Computed values

diffusion of the O vacancy along the Σ3 (112)[1-10] symmetric tilt grain boundary in rock-salt MgO, charge 0 by DD-PBE0 (remark: the same calculation in r2SCAN missed its lab check; not relaxed in its magnetic state) => E_segr vs the same defect in bulk MgO (<0 = bound) -0.77 eV